Simulation summary

Compound	Symmetry	Case	Functional	Remark	Result	measured
Ge1 Li4 O4 Zn1	C2/m	-	PBEsol	-	formation energy per atom -1.5 eV/atom	-
O6 Pb2 Sn1 Zr1	Amm2	under 6 GPa	PBE0@PBE	-	theoretical bandgap 4.5 eV	-
Ge1 O8 Si1 Zr2	P3m1	-	PBEsol	-	average volume per atom 24 Å³/atom	-
S1 Se3 Sn1 Zr1	P3m1	+2.4% isotropic strain within the (0001) plane	HSE06@PBE	-	theoretical bandgap 1.3 eV	-
Ta2Mo	P-3m1	on the lattice of W2Mo	PBEsol	-	⟨dNN⟩ 2.712 Å; average nearest-neighbor distance at the 8-coordinate Ta site 2.733 Å	-
WTe2	-	sheet	PBE	-	⟨dNN⟩ 2.744 Å; thickness d from the bottommost to the topmost atom 3.632 Å; lattice parameter a 3.563 Å; average nearest-neighbor distance at the 3-coordinate Te site 2.744 Å	-
fcc Ni	-	-	revPBE	-	total magnetic moment per atom 0.6 μ_B/atom	saturation moment per atom = 0.606 μB (at absolute zero)
CuAu-ordered Ga₀.₅Al₀.₅N	P4̄m2	(001) biaxial strain, ε∥ = +2%, ε⊥ = 0	vdW-DF	without LO-TO splitting	ω_max(Γ) 624 cm^-1	-
ordered Mg₂Si₀.₅Ge₀.₅	P4/mmm	uniaxial strain ∥ [100]: +1.5%	PBE	doubtful: the gap is so narrow that the bands may be crossed or inverted	theoretical bandgap 0.1 eV	-
Ge1 Pt2 Si1 Ti2	P4̄m2	-	GW (G0W0@PBEsol)	-	theoretical minimum direct energy gap 1.295 eV	-
wurtzite AlP	P6₃mc	+1% isotropic strain within the (0001) plane	PBEsol	-	strain-induced change in total energy 2.356 meV atom⁻¹; average in-plane normal stress (+ tensile, − compressive) 1.838 GPa	-
Fe1 Mn1 Ni1	Imm2	+1.2% isotropic strain within the (001) plane	MACE-MPA-0 (machine-learned potential)	-	strain-induced change in total energy 2.852 meV atom⁻¹; average in-plane normal stress (+ tensile, − compressive) 3.323 GPa	-